First-principles data

Formula; Space group; Case; Theory; Result
Zn₃LaSi(100); I4mm; slab thickness = 8.3 Å; vdW-DF2; density of states N(E) averaged over approximately E_F ± 0.2 eV 0.620 states/eV per atom
Ir₅Ru; P4/mmm; -; r²SCAN; density of states N(E) averaged over approximately E_F ± 0.2 eV 0.867 states/eV per atom
IrFe₂(110); C2/m; slab thickness = 10.5 Å; LDA; "density of states N(E) averaged over approximately E_F ± 0.2 eV 1.287 states/eV per atom; spin polarization near the Fermi level -14.77 %; maximum local spin moment 3.087 Bohr magnetons"
marcasite-type nickel diselenide(100); Pnnm; slab thickness = 9.7 Å; GGA-PBEsol; density of states N(E) averaged over approximately E_F ± 0.2 eV 0.721 states/eV per atom